DFT results

crystal & system & theory & remark & C_Q(¹⁷O) [MHz] \\
\hline
InGaZnO4 (amorphous, low density, 5.24 g/cm³) & O atom (bonded to 1 In, 1 Ga and 1 Zn; 2.11 Å from the defect) at an O vacancy (charge +2; the missing O was bonded to 2 In, 1 Ga and 1 Zn; nearest metals Zn at 1.9 Å, Ga at 2.0 Å, In at 2.3 Å, In at 3.1 Å and In at 3.6 Å) & HSE06 on r2SCAN geometries & such values missed their lab check; a learned potential made the glass; includes a lasting rearrangement of the glass & 4.71 \\